Calculated properties

With LAK on r2SCAN geometries, we obtain for an O atom (bonded to 3 In; 2.94 Å from the defect) at an O vacancy holding one H (charge -1; as H on metal; the missing O was bonded to 3 In and 1 Ga; nearest metals Zn at 1.4 Å, In at 1.8 Å, In at 2.3 Å, Ga at 3.0 Å and Ga at 3.5 Å) in amorphous InGaZnO4 of low density (5.53 g/cm³) (remark: such values missed their lab check; a learned potential made the glass; metals trap two of the electrons, and in HSE06 such forms are almost never as stable as charge +1; includes a lasting rearrangement of the glass) a quadrupole coupling C_Q of ¹⁷O of 4.75 MHz.